Simulation summary

CoTaTe5 (space group No. 63) by r2SCAN+rVV10 -> real part of the dielectric function at 633 nm 5.8, ε″(633 nm) 15
TaO(AsO4) (space group No. 85) by r2SCAN + spin-orbit coupling -> r2SCAN gap with SOC 4.13 eV